Computed values

AbA-BcB-AbA-BcB-CaC-AbA-stacked 6L MoS2, stacking listed bottom to top, anions in uppercase | optB86b-vdW (remark: not checked against measurements) | valence band maximum relative to the vacuum above -5.588 eV | conduction band minimum relative to the vacuum above -4.659 eV
AbA BcB-stacked Janus bilayer MoSSe (Se-Mo-S/S-Mo-Se), compressive normal stress of 2 GPa across the layers, letters run bottom to top, capital letters denote anions | r2SCAN+rVV10 (remark: not checked against measurements) | valence band maximum relative to the vacuum above (at Γ) -4.752 eV | share of the valence band maximum on layer 1 from the bottom 46 % | share of the valence band maximum on layer 2 from the bottom 54 % | conduction band minimum relative to the vacuum above (at K) -3.949 eV | share of the conduction band minimum on layer 1 from the bottom 100 % | share of the conduction band minimum on layer 2 from the bottom 0.00 %
monolayer GaSe-type InS on a polar monolayer of α-In2Se3-type In2S3, 1×1 on 1×1 cells, the polar layer strained to fit, the polar layer's dipole away from GaSe-type InS, which lies on its sixfold side | rev-vdW-DF2 with spin-orbit coupling (remark: not checked against measurements) | valence band maximum relative to the vacuum above (at 0.30 of the way from Γ to K) -6.438 eV | share of the valence band maximum on layer 1 from the bottom 16 % | share of the valence band maximum on layer 2 from the bottom 84 % | conduction band minimum relative to the vacuum above (at Γ) -5.878 eV | share of the conduction band minimum on layer 1 from the bottom 88 % | share of the conduction band minimum on layer 2 from the bottom 12 %
antiparallel GaSe-type AlSe/HfSe2 heterobilayer (AlSe on top) in AbC/BaaB stacking, stacking order: bottom → top, anions: uppercase, in-plane lattices: strained to match | HSE06 on r2SCAN+rVV10 geometries (remark: not checked against measurements) | valence band maximum relative to the vacuum above (at Γ) -6.096 eV | share of the valence band maximum on layer 1 from the bottom 100 % | share of the valence band maximum on layer 2 from the bottom 0.00 % | conduction band minimum relative to the vacuum above (at M) -4.835 eV | share of the conduction band minimum on layer 1 from the bottom 100 % | share of the conduction band minimum on layer 2 from the bottom 0.00 %
SnS-type monolayer of SiGeSe2 (Si and Se above, Ge and Se below), polar input structure, geometry optimized | DFT-PBEsol (remark: not checked against measurements; another form is lower than the polar one) | valence band maximum relative to the vacuum above -4.286 eV | conduction band minimum relative to the vacuum above -3.687 eV
AbbA BccB-stacked parallel GaS bilayer, with -4% biaxial strain applied, stacking notation starts at the bottom, capitals mark anions | optB86b-vdW (remark: not checked against measurements) | valence band maximum relative to the vacuum above -6.390 eV | conduction band minimum relative to the vacuum above -3.980 eV
heterobilayer of SnSSe over SnS2, stacked AbC BaC, with atomic planes Se, Sn, S from the bottom up in the upper layer, stacking order: bottom → top, anions: uppercase, in-plane lattices: strained to match | r2SCAN+rVV10 (remark: not checked against measurements) | valence band maximum relative to the vacuum above (at Γ) -6.541 eV | share of the valence band maximum on layer 1 from the bottom 0.00 % | share of the valence band maximum on layer 2 from the bottom 100 % | conduction band minimum relative to the vacuum above (at M) -5.525 eV | share of the conduction band minimum on layer 1 from the bottom 88 % | share of the conduction band minimum on layer 2 from the bottom 12 %
AbC AcB-stacked antiparallel heterobilayer of CdI2-type ZnBr2 (top) and HfSe2 (bottom), stacking order: bottom → top, anions: uppercase, in-plane lattices: strained to match | rev-vdW-DF2 with spin-orbit coupling (remark: not checked against measurements) | valence band maximum relative to the vacuum above (at Γ) -5.374 eV | share of the valence band maximum on layer 1 from the bottom 100 % | share of the valence band maximum on layer 2 from the bottom 0.00 % | conduction band minimum relative to the vacuum above (at M) -5.045 eV | share of the conduction band minimum on layer 1 from the bottom 100 % | share of the conduction band minimum on layer 2 from the bottom 0.00 %
a bilayer of MoSiGeN4 (N-Si-N-Mo-N-Ge-N from the bottom) on MoSi2N4 in AbBcBbA BaAcAaB stacking, sites lettered from the bottom, anions in capitals, strained to a common lattice | rev-vdW-DF2 with spin-orbit coupling (remark: not checked against measurements) | valence band maximum relative to the vacuum above (at Γ) -6.018 eV | share of the valence band maximum on layer 1 from the bottom 48 % | share of the valence band maximum on layer 2 from the bottom 52 % | conduction band minimum relative to the vacuum above (at K) -4.519 eV | share of the conduction band minimum on layer 1 from the bottom 0.00 % | share of the conduction band minimum on layer 2 from the bottom 100 %
a bilayer of PtSSe (S-Pt-Se from the bottom) on ZrS2 in AbC AbC stacking, sites lettered from the bottom, anions in capitals, strained to a common lattice | optB86b-vdW (remark: not checked against measurements) | valence band maximum relative to the vacuum above -5.494 eV | conduction band minimum relative to the vacuum above -4.875 eV
SnSSe (Se-Sn-S from the bottom) on ZrSe2 bilayer in AbC BcA stacking, stacking order: bottom → top, anions: uppercase, in-plane lattices: strained to match | rev-vdW-DF2 with spin-orbit coupling (remark: not checked against measurements; rough, as the gap is nearly or fully closed) | valence band maximum relative to the vacuum above (at Γ) -5.989 eV | share of the valence band maximum on layer 1 from the bottom 98 % | share of the valence band maximum on layer 2 from the bottom 2 % | conduction band minimum relative to the vacuum above (at M) -5.862 eV | share of the conduction band minimum on layer 1 from the bottom 69 % | share of the conduction band minimum on layer 2 from the bottom 31 %
bilayer of WSiGeN4 (N-Si-N-W-N-Ge-N from the bottom) on MoSi2N4 in AbBcBbA CaAbAaC stacking, stacking order: bottom → top, anions: uppercase, in-plane lattices: strained to match | DFT (LDA) (remark: not checked against measurements) | valence band maximum relative to the vacuum above -5.820 eV | conduction band minimum relative to the vacuum above -4.624 eV
bilayer CaI2 stacked AbC AcB with one layer rotated in plane by 180°, stacking listed bottom to top, anions in uppercase | r2SCAN+rVV10 (remark: not checked against measurements) | valence band maximum relative to the vacuum above (at Γ) -7.007 eV | share of the valence band maximum on layer 1 from the bottom 43 % | share of the valence band maximum on layer 2 from the bottom 57 % | conduction band minimum relative to the vacuum above (at M) -2.767 eV | share of the conduction band minimum on layer 1 from the bottom 59 % | share of the conduction band minimum on layer 2 from the bottom 41 %
HfSSe (Se-Hf-S from the top) on HfS2 in the AbC AbC stacking, stacking order: bottom → top, anions: uppercase, in-plane lattices: strained to match | rev-vdW-DF2 (remark: not checked against measurements) | valence band maximum relative to the vacuum above -5.839 eV | conduction band minimum relative to the vacuum above -5.326 eV
bilayer of α-In2Se3-type In2Te3 (fourfold side down) in AbBcA CbBaC stacking, stacking listed bottom to top, anions in uppercase | DFT (LDA) (remark: not checked against measurements; rough, as the gap is nearly or fully closed; a layer's own planes slip at some shifts, so it may keep its form only by symmetry) | valence band maximum relative to the vacuum above -5.619 eV | conduction band minimum relative to the vacuum above -5.579 eV
a bilayer of WSiGeN4 (N-Si-N-W-N-Ge-N from the bottom) in AbBcBbA CaAbAaC stacking, sites lettered from the bottom, anions in capitals | HSE06 on r2SCAN+rVV10 geometries (remark: not checked against measurements) | valence band maximum relative to the vacuum above (at Γ) -5.843 eV | share of the valence band maximum on layer 1 from the bottom 1 % | share of the valence band maximum on layer 2 from the bottom 99 % | conduction band minimum relative to the vacuum above (at K) -4.283 eV | share of the conduction band minimum on layer 1 from the bottom 100 % | share of the conduction band minimum on layer 2 from the bottom 0.00 %